Simulation summary

When tetragonal BaZnAsF (#129) is calculated with SevenNet-l3i5+D3(BJ) (machine-learned potential), the mean atomic volume is 21 Å³ per atom.

When trigonal Hf3Ta2S6Se4 (#156) (+2.4% biaxial strain parallel to (0001)) is calculated with PBE+D3(BJ), the mean atomic volume is 22 Å³ per atom.

When monoclinic ordered Mg0.5Zn0.5Se (#8) (-0.8% biaxial strain parallel to (100)) is calculated with PET-MAD-S 1.6 (machine-learned potential), the mean atomic volume is 24 Å³ per atom.

When HfTaSi (Ima2) (on the lattice of HfWSi) is calculated with WC, the electronic density of states near the Fermi level (within about 0.2 eV) is 0.508 states/eV per atom.